1. CaBiVO5 (space group P21/c): r²SCAN shifted to the HSE06 gap E$_{onset}$ (direct absorption, α = 1/μm) 4.52 eV, calculated excess of the optical onset over the energy gap 0.01 eV, E$_{onset}$ (direct absorption, α = 10/μm) 4.59 eV, absorption coefficient at 589 nm from direct transitions 0.00 per μm, ideal PCE at 0.5 μm absorber thickness (direct transitions only) 0.0 %